Calculated properties

## Sc3HfSn2N2 (P3m1)
MS2 results
DOS within ~0.2 eV of EF: 0.372 states/eV per atom